{"compound": "Si: the Si(001) surface with 1 C, 2 Cl and 1 Si added, structure 72e4f4", "method": "PBEsol", "ΔE vs. initial structure [eV]": -2.32}